Computed values

| Compound | Space group | Case | Functional | Result |
|---|---|---|---|---|
| CaAsTe₃ | R3̄ | atomically thin sheet, 1-layer | PBE+D3(BJ) | nearest-neighbor distance averaged over all atoms 2.698 Å; z_max − z_min of the atomic positions 3.875 Å; unit-cell edge length a 7.289 Å |
| CoAgAs4 | R-3m | (11-20) surface, 8.4 Å film | DFT-PBE | nearest-neighbor distance averaged over all atoms 2.436 Å; z_max − z_min of the slab's atomic positions 6.809 Å; minimum nearest-neighbour distance 2.327 Å |
| CoLiAs(100) slab | P4/nmm | 5.6 Å thick | DFT-PBE | nearest-neighbor distance averaged over all atoms 2.425 Å; z_max − z_min of the slab's atomic positions 4.017 Å; minimum nearest-neighbour distance 2.257 Å |
| SnNi₂Sc₂Te(112̄0) slab | R3m | 4.3 Å thick | DFT-PBEsol | nearest-neighbor distance averaged over all atoms 2.422 Å; z_max − z_min of the slab's atomic positions 2.536 Å; minimum nearest-neighbour distance 2.317 Å |
| ordered Hf₀.₅Ti₀.₅Si₂(001) slab | P2/c | 12.2 Å thick | DFT-PBE | nearest-neighbor distance averaged over all atoms 2.542 Å; z_max − z_min of the slab's atomic positions 11.01 Å; minimum nearest-neighbour distance 2.410 Å |
| γ-TiCu | P4/nmm | (100) surface, 7.7 Å film | DFT-PBEsol | nearest-neighbor distance averaged over all atoms 2.540 Å; z_max − z_min of the slab's atomic positions 6.046 Å; minimum nearest-neighbour distance 2.485 Å |
| CdZnBr4 | C2/m | sheet, 2 layers | PBE+D3(BJ) | nearest-neighbor distance averaged over all atoms 2.669 Å; z_max − z_min of the atomic positions 9.433 Å; mean interlayer distance 6.303 Å |
| MoZrN₂(112̄0) slab | P6̄m2 | 7.5 Å thick | DFT-PBEsol | nearest-neighbor distance averaged over all atoms 2.094 Å; z_max − z_min of the slab's atomic positions 6.091 Å; minimum nearest-neighbour distance 2.011 Å |
| AlTaO4 | C2/m | (100) surface, 17.4 Å film | DFT-PBEsol | nearest-neighbor distance averaged over all atoms 1.865 Å; z_max − z_min of the slab's atomic positions 16.02 Å; minimum nearest-neighbour distance 1.797 Å |
| Zr₃Se₄S₂ | - | atomically thin sheet | DFT-PBEsol | nearest-neighbor distance averaged over all atoms 2.603 Å; z_max − z_min of the atomic positions 3.203 Å; unit-cell edge length a 6.416 Å; b-axis length 11.11 Å; mean interatomic distance between selenium and its 3 nearest neighbouring atoms 2.680 Å; mean interatomic distance between sulfur and its 3 nearest neighbouring atoms 2.543 Å |
| ordered TaVTe₀.₅Se₃.₅ | - | atomically thin sheet | DFT-PBEsol | nearest-neighbor distance averaged over all atoms 2.527 Å; z_max − z_min of the atomic positions 3.523 Å; unit-cell edge length a 6.807 Å; b-axis length 11.81 Å; mean interatomic distance between vanadium and its 6 nearest neighbouring atoms 2.518 Å |
| iridarsenite (IrAs2) | P21/c | (001) surface, 5.7 Å film | DFT-PBEsol | nearest-neighbor distance averaged over all atoms 2.366 Å; z_max − z_min of the slab's atomic positions 3.491 Å; minimum nearest-neighbour distance 2.340 Å |
| Sn₂NiPd(100) slab | Pmn2₁ | 3.9 Å thick | DFT-PBEsol | nearest-neighbor distance averaged over all atoms 2.513 Å; z_max − z_min of the slab's atomic positions 3.034 Å; minimum nearest-neighbour distance 2.492 Å |
| ordered In₀.₅Ga₀.₅N(010) slab | Cm | 6.7 Å thick | DFT-PBEsol | nearest-neighbor distance averaged over all atoms 1.945 Å; z_max − z_min of the slab's atomic positions 5.400 Å; minimum nearest-neighbour distance 1.847 Å |
| Sn₂AuNi(101̄0) slab | P3̄m1 | 10.8 Å thick | DFT-PBE | nearest-neighbor distance averaged over all atoms 2.632 Å; z_max − z_min of the slab's atomic positions 9.432 Å; minimum nearest-neighbour distance 2.589 Å |
| hexagonal close-packed rhenium(112̄0) slab | - | 9.6 Å thick | DFT-PBEsol | nearest-neighbor distance averaged over all atoms 2.568 Å; z_max − z_min of the slab's atomic positions 7.946 Å; minimum nearest-neighbour distance 2.526 Å |